{"compound": "MgMoN2", "space_group": "P63/mmc", "method": "DFT-r2SCAN", "dominant Raman peak position (shifts > 50 cm⁻¹) [1/cm]": 575, "dS/dΩ of the strongest Raman line with ω > 50 cm⁻¹ [10⁻⁹ per cm and steradian]": 4410.4, "total Raman dS/dΩ (non-LO modes with ω > 50 cm⁻¹) [10⁻⁹ per cm and steradian]": 5103.9, "fraction of the total integrated Raman intensity in the strongest peak [%]": 86, "highest zone-centre vibrational wavenumber excluding the longitudinal-optical (LO) shift [1/cm]": 793}
{"compound": "rhombohedral Cl6MgRb4", "space_group": "#167", "method": "r²SCAN+rVV10", "dominant Raman peak position (shifts > 50 cm⁻¹) [1/cm]": 213, "dS/dΩ of the strongest Raman line with ω > 50 cm⁻¹ [10⁻⁹ per cm and steradian]": 15.0, "total Raman dS/dΩ (non-LO modes with ω > 50 cm⁻¹) [10⁻⁹ per cm and steradian]": 34.8, "fraction of the total integrated Raman intensity in the strongest peak [%]": 43, "highest zone-centre vibrational wavenumber excluding the longitudinal-optical (LO) shift [1/cm]": 258}